{"compound": "CH3CH(CH3)CH3 adsorbed on Al/Cu-terminated η2-CuAl (001) (b < c < a axis convention)", "method": "optB88-vdW//rev-vdW-DF2", "remark": "the same calculation in rev-vdW-DF2 missed its lab check on binding energies", "G_ads (harmonic), 10 Pa, 200 °C [eV]": 0.60, "G_ads (harmonic), 10 Pa, 300 °C [eV]": 0.82, "G_ads (harmonic), 10 Pa, 400 °C [eV]": 1.03}
{"compound": "hydroxylated α-cristobalite SiO2(101) (single silanols, 4.9 OH/nm²)", "system": "reaction O-H* + Si(NMe2)4 → O-Si(NMe2)3* + HNMe2 (first ligand exchange), periodic cell with a 1.63 nm² cross section", "method": "r2SCAN+rVV10", "remark": "so low a frequency is only rough", "transition-state ν_imag (lower bound) [cm^-1]": 112}
{"compound": "bare bixbyite Y2O3(111)", "system": "ligand transfer O* + CCl4 → O-CCl3* + Cl*, which hands Cl to a top Y atom (originally bonded to 5 O), 1.94 nm² cell", "method": "r2SCAN+rVV10", "remark": "not checked against measurements; a lower path may exist; the ligand ends on another atom", "activation energy from the adsorbed state [eV]": 0.53, "transition-state energy relative to the separated reactants [eV]": -0.48, "reverse reaction barrier [eV]": 3.82, "overall energy barrier (largest energy rise from any state to any later state) [eV]": 0.53}
{"compound": "gaseous Zn(OH)(Me-amd)", "system": "name: (N,N'-dimethylacetamidinato)(hydroxo)zinc", "method": "binary-encounter-Bethe (BEB) theory on Hartree-Fock orbitals with an ωB97M-V threshold", "remark": "this method missed its lab check", "maximum of the total ionization cross section σ_ion(E) for electron collisions [Å²]": 18.0}
{"compound": "m-hafnium dioxide", "system": "complex of a H interstitial and a Si-on-Hf substitution, spin magnetic moments of 1 and 0 μB in charge states 0 and -1, respectively", "method": "DD-r2SCAN", "remark": "one charge is never the lowest (negative U); such values missed their lab check", "Franck–Condon shift d_FC in charge state 0, from the geometry of charge state -1 [eV]": 2.30, "Franck–Condon shift d_FC in charge state -1, from the geometry of charge state 0 [eV]": 2.94}
{"compound": "RhSi", "space_group": "P213", "system": "B20 structure, in tension along [111], other stresses relaxed", "method": "r2SCAN", "strain energy at 1% tensile strain [meV atom⁻¹]": 1.1, "strain energy at 2.5% tensile strain [meV atom⁻¹]": 6.4, "strain energy at 5% tensile strain [meV atom⁻¹]": 23.7, "strain energy at 7.5% tensile strain [meV atom⁻¹]": 49.7, "strain energy at 10% tensile strain [meV atom⁻¹]": 81.7, "strain energy at 12.5% tensile strain [meV atom⁻¹]": 117.1}
{"compound": "reaction 6 AlH3(N(CH3)3)(g) + 2 WOF4(g) → W(s) + WO2F2(g) + 6 AlF(g) + 6 N(CH3)3(g) + 9 H2(g)", "method": "ωB97M-V with measured sublimation enthalpies", "remark": "this method missed its lab check", "ΔH_298K for the reaction [eV]": 3.42}
{"compound": "reaction Ti(N(CH3)2)2Cl2* → Ti(N(CH3)2)2Cl* + Cl* on Al-terminated γ-TiAl(110) precovered with 5.8 C2H5 per nm²", "system": "simulation cell of 1.37 nm² in the surface plane", "method": "harmonic transition-state theory on RPBE//rev-vdW-DF2", "remark": "the surface itself rearranges; the barrier may be too high, as the path starts above the reactants' lowest state; may include the slab's own magnetism; the program warned about an electronic state; the layer rearranges into a higher form than its reference, and a lower one may exist; may include a further rebuilding of the surface; may be too fast, as any rise to the separated fragments isn't counted; the reactant is unbound in this method, so this means little", "log₁₀ of the forward rate constant k_f (s⁻¹) at 200 °C": -14.3, "log₁₀ of the forward rate constant k_f (s⁻¹) at 300 °C": -9.9, "log₁₀ of the forward rate constant k_f (s⁻¹) at 400 °C": -6.8}
{"compound": "glassy SnO2", "system": "reaction Sn-O + HBr → Sn-Br + H-O of one molecule with one Sn-O bond, minimum over the sampled bonds of this type", "method": "r2SCAN on r2SCAN+rVV10 geometries", "remark": "the same calculation in r2SCAN+rVV10 missed its lab check on reaction energies; a learned potential made the glass; the search is unsure in glasses with a metal; includes a lasting rearrangement of the glass", "energy of the product minus that of the free molecule plus the empty glass [eV]": 0.43}
{"compound": "β-Si3N4(0001) with 6.0 NH2 and 6.0 NH per nm²", "system": "surface N atom (bonded to H and Si, and to Si of the adsorbate; donating an H bond to N; level with the adsorbate-free surface's top heavy atom) beside the adsorbed product of the step N-SiH2Cl* + N2H4 → N-SiH2(NHNH2)* + HCl (earlier: SiH2Cl2 binds at N-H and loses Cl as HCl), coverage 0.67 per nm²", "method": "r2SCAN on r2SCAN+rVV10 geometries", "remark": "the product may have lower forms", "initial-state Bader charge of N (no core hole) [e]": -2.03, "final-state partial charge on N from Bader analysis, including the charge of the core hole [e]": -1.60}
{"compound": "solid B3S3Br3 (SMILES BrB1SB(Br)SB(Br)S1)", "system": "molecular crystal, space group P21/c, 4 formula units per primitive cell", "method": "r2SCAN+rVV10//rev-vdW-DF2", "remark": "the same calculation in rev-vdW-DF2 missed its lab check on differences between like compounds; melting and decomposition are ignored", "common logarithm of the equilibrium vapor pressure in Pa at 25 °C": 0.1, "common logarithm of the equilibrium vapor pressure in Pa at 50 °C": 1.2, "common logarithm of the equilibrium vapor pressure in Pa at 100 °C": 3.0, "common logarithm of the equilibrium vapor pressure in Pa at 150 °C": 4.4, "equilibrium sublimation temperature at p = 1 Torr [K]": 347}
{"compound": "bare CoSi2(111), ending in a Si-Co-Si trilayer", "system": "surface Co atom (bonded to 7 Si, and to Ti of the adsorbate; 0.5 Å below the adsorbate-free surface's top heavy atom) beside intact adsorbed TiI4, coverage 0.91 per nm²", "method": "PBEsol ΔSCF on r2SCAN+rVV10 geometries", "remark": "its lab check passed, but had no case like this; partly dissociated, with a bond stretched by over 18%; its calibration, in a metal, may not carry over; at best metastable, as a reacted form is lower", "Co 2p3/2 binding energy (referenced to the Fermi level, calibrated to one measured line) [eV]": 778.85}
{"compound": "gaseous SbH(NiPr2)", "system": "name: (diisopropylamido)hydridoantimony", "method": "ωB97M-V//ωB97X-D3(BJ)", "remark": "not checked against measurements", "adiabatic ionization potential [eV]": 6.52}
{"compound": "zinc-blende gallium(III) arsenide", "system": "complex of a N-on-As substitution and antisite Ga on the As sublattice, charge -1, spin 1/2, about C1 symmetry, nucleus: As with 4 Ga at 2.46 to 2.51 Å, 3.88 Å from the atom with the most spin", "method": "DD-PBE0 on HSE06 geometries", "remark": "the isotropic part lacks core polarization", "⁷⁵As isotropic hyperfine coupling constant a_iso [MHz]": 39.6, "⁷⁵As anisotropic hyperfine constant b (A∥ = a + 2b) [MHz]": 20.5}
{"compound": "bilayer of GaSe-type In2SSe (S-In-In-Se from the bottom) on InSe with its upper layer shifted 7/12 of the cell's long diagonal from AbbA AccA stacking", "system": "sites lettered from the bottom, anions in capitals, strained to a common lattice, AbbA BaaB is at 1/3", "method": "r2SCAN+rVV10", "remark": "not checked against measurements", "relative stacking energy (reference: AbbA BaaB) [meV per unit cell]": 13.42, "d_int (distance between the layers' facing atomic planes) [Å]": 3.121, "potential step ΔV (upper minus lower vacuum) [mV]": 144.1}
{"compound": "iron", "space_group": "Im-3m", "system": "Cl bound to a monovacancy, ferromagnetic phase exposed to Cl2 at 1 bar, equilibrated vacancy population, in the absence of compound formation", "method": "RPBE", "remark": "not checked against measurements", "common logarithm of the equilibrium Cl-to-host atom ratio in solid solution at 100 °C": -38.7, "common logarithm of the equilibrium Cl-to-host atom ratio in solid solution at 400 °C": -22.6, "common logarithm of the equilibrium Cl-to-host atom ratio in solid solution at 800 °C": -15.1}
{"compound": "A-lanthanum(III) oxide", "system": "vanadium-on-La substitution, spin magnetic moments of 1 and 2 μB in charge states +1 and 0, respectively", "method": "HSE06", "remark": "such values missed their lab check", "luminescence band width at 0 K for capture of an electron by the defect with charge +1 [eV]": 0.58}
{"compound": "InGaZnO4", "space_group": "P2/m", "system": "Al on Ga's site next to interstitial O, with its cations ordered, net spin 1 μB at charge +1 and 0 μB at charge 0", "method": "HSE06 + one-dimensional multiphonon theory", "remark": "other routes probably dominate; such values missed their lab check badly, and real capture can be far faster", "direct nonradiative multiphonon electron capture cross section at T = 300 K, initial charge state +1 [cm²]": 2.4e-22, "direct nonradiative multiphonon electron capture cross section at T = 150 K, initial charge state +1 [cm²]": 1.7e-22, "direct nonradiative multiphonon electron capture cross section at T = 450 K, initial charge state +1 [cm²]": 3.1e-22, "electron capture coefficient C_n at 300 K by direct multiphonon capture, initial charge state +1 [cm³/s]": 5.6e-15, "local Arrhenius activation energy of the electron-capture cross-section σ_n at about 300 K, trap charge +1 before capture [eV]": 0.02}
{"compound": "amorphous In-Ga-Zn oxide (In:Ga:Zn = 1:3:6)", "system": "O atom (bonded to 1 In and 3 Zn; 2.65 Å from the defect) at an O vacancy holding two H (charge +2; as one H on metal and a hydroxyl; the missing O was bonded to 3 In and 1 Zn; nearest metals In at 2.2 Å, In at 2.4 Å, Zn at 2.5 Å, In at 3.1 Å and In at 3.2 Å)", "method": "r2SCAN", "remark": "not checked against measurements; a learned potential made the glass; without the cell's charged background, about 0.2 eV higher per unit of positive charge; with the core hole its sign may differ", "O 1s binding energy shift in the initial-state approximation, relative to the O mean in the pristine film [eV]": 0.58, "O 1s binding energy shift in the initial-state approximation, relative to the same atom without the defect [eV]": 0.30}
{"compound": "cleavage of the Ge-H bond of GeH2(GeH3)-H (a cluster model of germanium) by HF2⁻ with NH4⁺ in aqueous solution", "system": "explicit solvation by 3 extra waters, 1 molar etchant in preassociated form, direct channel, not via an adduct", "method": "ωB97M-V/SMD//B3LYP-D4", "remark": "this method missed its lab check; ωB97M-V's barriers for Ge and SiGe are far above those from measured etch rates", "gas-phase electronic energy component of the Gibbs free energy of activation at 25 °C [kJ/mol]": 76.4, "implicit solvation contribution to the free energy barrier at 25 °C [kJ/mol]": 4.0, "zero-point component ΔE_ZPE of the Gibbs activation energy at 25 °C [kJ/mol]": -1.8, "thermal enthalpy contribution to ΔG‡ at 25 °C [kJ/mol]": 1.8, "contribution of the entropy of activation to ΔG‡ at 25 °C (−TΔS‡) [kJ/mol]": 46.6}
{"compound": "Al2O3 on In-terminated InP(001)", "system": "P atom (bonded to 4 In at 2.60 to 2.69 Å; 2.6 Å from the defect's centre; 1.6 Å into the InP from the interface) at an In dangling bond (backed by two P and one O) (charge +1; 0.6 Å into the InP from the interface) in a stack", "method": "r2SCAN ΔSCF on HSE06 geometries", "remark": "atoms' shifts narrowly missed their lab check; one small model of the interface; the defect has rebonded away from its first site", "E_B(P 2p, with defect) − E_B(P 2p, same atom without defect) [eV]": 0.66}
{"compound": "diamond-cubic germanium", "space_group": "Fd-3m", "system": "complex of S at a substitutional site and S at a substitutional site, at the measured lattice, charge +2, atom: S with 3 Ge at 2.38 to 2.39 Å, part of the defect", "method": "r2SCAN ΔSCF", "remark": "such values missed their lab check, which had only other elements; one k-point can split like atoms by about 0.3 eV", "ΔE_B(S 2p) relative to S_Ge (q = 0) [eV]": 0.54, "initial-state S 2p binding-energy shift with respect to the S_Ge defect with charge 0 [eV]": 0.41, "final-state screening term in ΔE_B(S 2p) relative to S_Ge(q = 0) [eV]": 0.13}
{"compound": "the aqueous cleavage of the Al-O bond of AlF2(H2O)-OAl(OH)2(H2O) (a cluster model of Al2O3) by HCl", "system": "3 further explicit waters, etchant at 1 mol/L, its parts already together, a path on which the metal first binds the new group", "method": "ωB97M-V/SMD//B3LYP-D4", "remark": "this method missed its lab check; the metal has fewer neighbors than in many solids, so may react far more easily than its film; the metal may hold too few waters; ωB97M-V's barriers on metals are below measured ones; forms with a further bridge, which can be much lower, were left out", "largest free energy barrier at 25 °C measured from the reactants or any preceding minimum [kJ/mol]": 62.3, "log10 of the Eyring rate constant per bond (s⁻¹) at 25 °C and 1 M preassociated etchant": 1.9}
{"compound": "the reactant complex of the gas-phase abstraction Ru(cymene)(chd) + CH3 → Ru(cyclo[C(CH(CH2)(CH3))CHCHC(CH3)CHCH])(chd) + CH4", "system": "doublet; chd: 1,3-cyclohexadiene, cymene: p-cymene", "method": "ωB97M-V//ωB97X-D3(BJ)", "remark": "not checked against measurements", "enthalpy at 298 K with respect to the infinitely separated reactants [kJ/mol]": -5.8}